PBEsol run on TaIr8 in I4/mmm finished: density of states within about 0.2 eV of the Fermi level = 0.886 states/eV per atom